Computed values

compound; symmetry; case; functional; remark; result
Magnéli phase V₇O₁₃(0 0 1) surface; -; a half layer of O termination above O and 2 V; r²SCAN; -; electron work function 4.6 eV
rhombohedral YOF; -; migration of the hafnium interstitial, +4 charge state; HSE; "r2SCAN's barrier changed by +0.34 eV from the smaller supercell to the larger, so it may not be converged in the cell's size; In r2SCAN the search met a form with two or more host atoms on other elements' sites, 3.1 eV under the path's top; The lowest form's or the saddle's largest moves, in the smaller cell and then in HSE06, add up to over 0.8 Å, so HSE06's value is less sure"; migration energy in the (0 0 1) plane 3.59 eV
RbNaO(1 0 1) surface; P4/nmm, #129; Rb termination above Na; r²SCAN; -; surface relaxation Δz of the outer Rb atoms (relative to the slab center, outward positive) -0.08 Å
GaAl₂N₃; Cc, #9; Nᵢ center, optimal growth conditions for forming the defect; r2SCAN with HSE06 band edges; further charges may be stable; defect formation energy at mid-gap 5.82 eV